DFT results

| compound | case | method | remark | result |
|---|---|---|---|---|
| acid dissociation [WO2(C2H4NO2)(C2H5NO2)(OH)] ⇌ [WO3(C2H4NO2)(C2H5NO2)]⁻ + H⁺ in water | ligand, in any protonation state: glycinate | ωB97M-V/SMD//B3LYP-D4 with 12 explicit outer waters | this method missed its lab check; the method's mean absolute error on like measurements is 1.6 log units | pK_a at 25 °C 0.2; standard Gibbs free energy change for the reaction at 25 °C 1.2 kJ/mol |
| the aqueous equilibrium [TeO2(OH)]⁻ ⇌ [TeO3]²⁻ + H⁺ | - | PBE0-D3(BJ)/SMD//B3LYP-D4 with no outer waters and a literature proton hydration energy | the same calculation in ωB97M-V/SMD missed its lab check; the method's mean absolute error on like measurements is 4.1 log units | pK_a at 25 °C 19.5 |
| [Au(C6H5N3)(H2O)3]3+ = [Au(C6H5N3)(OH)(H2O)2]2+ + H+ (aqueous) | ligand, in any protonation state: benzotriazole | r2SCAN-D4/SMD//B3LYP-D4 with no outer waters and a literature proton hydration energy | the same calculation in ωB97M-V/SMD missed its lab check; the method's mean absolute error on like measurements is 4.0 log units | pK_a at 25 °C -18.6 |
| loss of H⁺ and H2O from [ScCl2(H2O)5]⁺ to give [ScCl2(OH)(H2O)3] in water | - | r2SCAN-D4/SMD//B3LYP-D4 with 12 explicit outer waters | the same calculation in ωB97M-V/SMD missed its lab check; the method's mean absolute error on like measurements is 2.6 log units; a species may have a lower form | pK_a at 25 °C 3.1 |
| formation of [As(C4H2O6)(OH)3]²⁻(aq) and H⁺(aq) from [As(C4H3O6)(OH)3]⁻(aq) | ligand, in any protonation state: L-tartrate | PBE0-D3(BJ)/SMD//B3LYP-D4 with no outer waters and a literature proton hydration energy | the same calculation in ωB97M-V/SMD missed its lab check; the method's mean absolute error on like measurements is 4.1 log units | pK_a at 25 °C 6.7 |
| acid dissociation [Ti(C6H5O2)(OH)(H2O)4]²⁺ ⇌ [Ti(C6H4O2)(OH)(H2O)4]⁺ + H⁺ in water | ligand, in any protonation state: catecholate | r2SCAN-D4/SMD//B3LYP-D4 with 12 explicit outer waters | the same calculation in ωB97M-V/SMD missed its lab check; the method's mean absolute error on like measurements is 2.6 log units | pK_a at 25 °C -1.2 |
| acid dissociation [WO(C6H4O2)(C6H5O2)(OH)] ⇌ [WO(C6H4O2)2(OH)]⁻ + H⁺ in water | ligand, in any protonation state: catecholate | r2SCAN-D4/SMD//B3LYP-D4 with no outer waters and a literature proton hydration energy | the same calculation in ωB97M-V/SMD missed its lab check; the method's mean absolute error on like measurements is 4.0 log units | pK_a at 25 °C -2.2 |
| the aqueous equilibrium [Ge(C2O4)2(H2O)2] ⇌ [Ge(C2O4)2(OH)(H2O)]⁻ + H⁺ | ligand, in any protonation state: oxalate | ωB97M-V/SMD//B3LYP-D4 with no outer waters and a literature proton hydration energy | this method missed its lab check; the method's mean absolute error on like measurements is 4.1 log units | pK_a at 25 °C -10.3; standard Gibbs free energy change for the reaction at 25 °C -58.6 kJ/mol |
| formation of [Fe(C10H12N2O8)(OH)]²⁻(aq) and H⁺(aq) from [Fe(C10H12N2O8)(H2O)]⁻(aq) | ligand, in any protonation state: ethylenediaminetetraacetate | PBE0-D3(BJ)/SMD//B3LYP-D4 with no outer waters and a literature proton hydration energy | the same calculation in ωB97M-V/SMD missed its lab check; the method's mean absolute error on like measurements is 4.1 log units | pK_a at 25 °C 14.2 |
| [Pt(C2H3O2)(H2O)3]⁺(aq) = [Pt(C2H3O2)(OH)(H2O)2](aq) + H⁺(aq) | ligand, in any protonation state: acetate | ωB97M-V/SMD//B3LYP-D4 with no outer waters and a literature proton hydration energy | this method missed its lab check; the method's mean absolute error on like measurements is 4.1 log units | pK_a at 25 °C 1.2; standard Gibbs free energy change for the reaction at 25 °C 6.8 kJ/mol |
| the aqueous equilibrium [Hg(C2O4)(H2O)3] ⇌ [Hg(C2O4)(OH)(H2O)]⁻ + H2O + H⁺ | ligand, in any protonation state: oxalate | ωB97M-V/SMD//B3LYP-D4 with no outer waters and a literature proton hydration energy | this method missed its lab check; the method's mean absolute error on like measurements is 4.1 log units | pK_a at 25 °C 0.2; standard Gibbs free energy change for the reaction at 25 °C 1.3 kJ/mol |